Calculated properties

Si vacancy defect near the (110) Si/SiO2 interface, d = 8.6 Å into Si from interface 1, 4 bonded Si neighbours
functional: HSE06
remark: one site in one model; shallow levels aren't counted
stable charge state q for E_F = E_V (Si): 1 e
q(E_F = E_C), Si: -2 e